Simulation summary

RbPbInCl₆ (P3̄1c) by r2SCAN+rVV10 => ΔE(VB1–VB2) 0.00 eV
Pd₅InSb (P4/mmm) by HSE06 => computed band gap Eg 0.00 eV
poitevinite (CuSO₄·H₂O) by r2SCAN => elastic modulus c45 -4.6 GPa, elastic modulus c46 -2.0 GPa, elastic modulus c56 -9.6 GPa
Nb₂WSe₂S₄ (Cm) by HSE06 => computed band gap Eg 0.00 eV
NaAuH2 (R-3m) by r2SCAN => ΔE(VB1–VB2) 1.34 eV
AgSb₂F₁₂ (silver(II) hexafluoroantimonate) (P1̄) by HSE06 => computed minimum direct energy gap 3.07 eV, computed SOC-corrected band gap 3.03 eV
CeYO₂I₂ (P4mm) by r2SCAN+rVV10 => mean Ce Bader volume 18.8 Å³, mean Y Bader volume 14.2 Å³, mean O Bader volume 13.0 Å³, mean I Bader volume 44.4 Å³
GeVO(PO₄) (P1̄) by r2SCAN+U => band-gap shift per unit pressure -19.0 meV/GPa, computed band-gap deformation potential dE_g/d ln V 0.72 eV, computed dE_g^dir/d ln V 0.86 eV, logarithmic volume derivative of the magnetic moment 0.03, modulus of hydrostatic compression 37.7 GPa